Simulation summary

At the G0W0@r2SCAN + r2SCAN relaxation energies level, interstitial chlorine in ScAl7N8 [No. 8] (an ordered alloy) (remark: a lower state may be missing; not converged with the cell's size; the host's gap may be too narrow; not checked against measurements) shows a (+1/-1) transition level above the valence band of 3.40 eV.